Li<sub>2</sub>TlGaTe<sub>4</sub> [I-4]
functional: GW (G0W0@PBEsol)
calculated minimum vertical band gap: 1.799 eV

CsY2TlS4 [P-6m2], on the lattice of CsY2TlSe4
functional: HSE06 hybrid DFT
calculated minimum vertical band gap: 3.318 eV

YScAlN<sub>3</sub> [P3m1], uniaxially strained by -1.6% along [1-100]
functional: r2SCAN meta-GGA
calculated minimum vertical band gap: 1.911 eV

Ca<sub>2</sub>BiSbO<sub>6</sub> [C2/m], fixed Ca<sub>2</sub>InSbO<sub>6</sub> cell
functional: BLYP
calculated minimum vertical band gap: 3.316 eV